Calculated properties

According to PBEsol, NbW (space group Imma) has a phonon-limited resistivity at 300 K along the best direction of 4.46 μΩ cm, a ratio of the highest to the lowest resistivity by direction of 1.33, a phonon-limited resistivity at 77 K by Ziman's formula of 0.64 μΩ cm, a rise of the phonon-limited resistivity with temperature at 300 K of 0.373 % per K, a Drude lifetime of the electrons at 300 K of 17.4 fs and a plasma energy in PBEsol of 7.49 eV.